Simulation summary

According to PBEsol, Cd2ZnSe3 (space group Cc) has a maximum phonon frequency at Γ (simulation cell) of 210.5 cm^-1.

At the r2SCAN level, CsRbK2Au2Sb2 (space group Pm, monoclinic) shows a maximum phonon frequency at Γ (simulation cell) of 175.2 cm^-1 and an E_mix (ref. RbKAuSb and CsKAuSb, both Ama2) of 0.833 meV atom⁻¹.

According to PBEsol, Mg2CdZnS4 (space group Amm2, orthorhombic) has a maximum phonon frequency at Γ (simulation cell) of 358.1 cm^-1.

At the r2SCAN level, In2AlPTe3 (space group Cm, monoclinic) shows a maximum phonon frequency at Γ (simulation cell) of 374.4 cm^-1.

According to rev-vdW-DF2, InAlSe2 (space group C2/c) has a maximum phonon frequency at Γ (simulation cell) of 397.4 cm^-1.

At the HSE06 level, La3Au3SbAs2H3 (space group R3, rhombohedral) shows a maximum phonon frequency at Γ (simulation cell) of 1315 cm^-1 and an E_mix (ref. LaAuAsH and LaAuSbH, both P3m1) of 3.042 meV atom⁻¹.

At the MACE-MPA-0 (machine-learned potential) level, Mg4NbSO4 (space group I4/m, tetragonal) shows a maximum phonon frequency at Γ (simulation cell) of 474.5 cm^-1 and an E_mix (ref. Mg4NbO5 and Mg4NbS5, both I4/m) of 153.6 meV atom⁻¹.

According to PET-MAD-S 1.6 (machine-learned potential), In4AsN2P (space group Cm, monoclinic) has a maximum phonon frequency at Γ (simulation cell) of 489.6 cm^-1 and an E_mix (ref. In4N3P and In4As3P, both Cm) of 88.43 meV atom⁻¹.

At the rVV10 level, ZrPtS2Se2 (space group Pm, monoclinic) shows a maximum phonon frequency at Γ (simulation cell) of 320.8 cm^-1.

At the CAM-B3LYP+SOC level, SrCaSn (space group Pnma, orthorhombic) shows a maximum phonon frequency at Γ (simulation cell) of 194.3 cm^-1.

At the LDA level, As2SeSCl2 (space group Pm) shows a maximum phonon frequency at Γ (simulation cell) of 326.3 cm^-1.

At the BEEF-vdW level, Na2HgCl4 (space group Cmmm) shows a maximum phonon frequency at Γ (simulation cell) of 195.4 cm^-1.